Simulation summary

Calculations on the (100) surface of GdCu4Hg in F-43m with r2SCAN yield a surface formation energy of 1.50 J m-2. With r2SCAN+rVV10, we obtain for Sb2AsTe in #166 a density of 6.77 g/cm³, an energy relative to the most stable decomposition products of 106 meV/atom, a cohesive energy per atom of 2.74 eV per atom and an electronic density of states at the Fermi level N(EF) of 0.63 per eV per atom.